First-principles data

| Compound | Symmetry | System | Method | E_f [eV atom⁻¹] |
|---|---|---|---|---|
| AuBO3 | P21/c, No. 14 | NM calculation | r2SCAN | -1.3 |
| Ba3NiTe4 | P-6m2, No. 187 | - | r2SCAN | -1.4 |
| Ba5Na2Si32Sr10 | P1, No. 1 | - | r2SCAN | -0.4 |
| NiO5SbSc | P3c1, No. 158 | - | r2SCAN+U | -2.3 |
| Mn2P2Y | I4/mmm, No. 139 | - | r2SCAN+rVV10 | -0.9 |
| YFeRu | Imma | - | r2SCAN | -0.2 |
| SnMo3SiN5 | P-3 | - | r2SCAN+rVV10 | -0.7 |
| NiAlGe2 | P3m1 | - | r2SCAN | -0.3 |
| AlBe4Sc | F-43m, No. 216 | - | r2SCAN | 0.0 |
| Au2MnSn3 | R3m, No. 160 | - | r2SCAN | -0.1 |
| ScPt2In | Fm-3m | - | r2SCAN | -1.0 |
| Fe3GaO6 | P-1 | - | HSE06 | -1.8 |